DFT results

Formula & System & Theory & Remark & Barrier height for polarization switching [meV per formula unit] & Energy of the switched state relative to the initial state, with the dopant sites unchanged [meV per formula unit] & Half the switched polarization along c [μC cm⁻²] \\
\hline
calcium- and zirconium-codoped wurtzite GaN, with 16.7% and 16.7% of cation sites occupied, respectively & (0001) film at +2% biaxial strain, one quasi-random Ga32Ca8Zr8N48 cell, uniform polarization reversal through the layered hexagonal structure & DFT (LDA) & not checked against measurements & 227.9 & -4.3 & 103.7 \\